Formula  Space group  System  Theory  Remark  Result
ZrPtPdIn  F-43m  -  HSE06  -  electronic DOS in a window of about ±0.4 eV centered on the Fermi energy 0.458 states/eV per atom
Nb3W6TaMo2  Immm  -  r2SCAN+SOC  -  heat of formation -0.07 eV/atom
Zr7NbNi  Fmm2  -  r2SCAN+rVV10  doubtful: it includes the strain energy of another functional's geometry  energy of mixing ΔE_mix (reference states: Zr8Ni and Nb8Ni, both in space group I4/mmm) 47.66 meV atom⁻¹
PtNb2Se6  C2/m  -  rev-vdW-DF2  -  electronic DOS in a window of about ±0.2 eV centered on the Fermi energy 0.207 states/eV per atom
La3Ni(100)  Pnma  3.5-Å-thick slab  r2SCAN  -  electronic DOS in a window of about ±0.2 eV centered on the Fermi energy 1.816 states/eV per atom
HfCoIn5  P4/mmm  V_{Co}^{0}, 28-atom supercell  r2SCAN  -  electronic DOS in a window of about ±0.4 eV centered on the Fermi energy 0.450 states/eV per atom
Mg2AgGaS4  I-42m  -  r2SCAN  -  harmonic mean of the directional hole effective masses 2.005 m₀; median photon energy hν for optical transitions 7.043 eV
NbW(001)  P4/nmm  6.5-Å-thick slab  r2SCAN+SOC  -  surface energy σ 3.08 J/m²
LaNdNi4Ge2Sb2  Imma  -  PBEsol  -  average distance from Nd to its 17 nearest neighbors 3.261 angstrom
ZrNiZn3  P-1  Cd_{Zn} (6-fold site), sublattice concentration 1/18  HSE06  -  substitutional energy 0.39 eV
sodium hydrosulfide(11-20)  R3m  6.6-Å-thick slab  r2SCAN  -  electron affinity χ 1.84 eV
KTaN2(110)  I-42d  4.1-Å-thick slab  HSE06  -  surface energy σ 1.73 J/m²
CsTl4I5  Immm  -  PBEsol  -  electron effective mass m* 0.45 m₀
ZrTi6Sn4  C2/m  Al_{Sn} (12-fold site), sublattice concentration 1/12  r2SCAN  -  a 9.854 angstrom; b-axis lattice constant 5.686 angstrom; lattice parameter c 8.196 angstrom; mean distance between the dopant and its 12 nearest neighbours 3.056 angstrom; change in average atomic volume -0.633 %
PdUSb2  #129  neutral uranium-on-palladium antisite, 32-atom cell, from the pure elements  PBEsol  -  ΔEf 2.10 eV
Mg3Ir2Ag  -  (110) film, about 11 Å thick (on the ordered crystal's own axes)  WC  -  electronic DOS in a window of about ±0.2 eV centered on the Fermi energy 0.471 states/eV per atom